O6 Pb2 Ti1 Zr1 (P4mm), Sb-for-Pb substitution (Sb_Pb) (site 2 of 2), site fraction 1/6 by PBE+rVV10L (remark: doubtful: it includes the strain energy of another functional's geometry) → substitutional energy 1.41 eV
FeB-type TiSi, (001) face, 7.5 Å thick film by PBE → work function 4.06 eV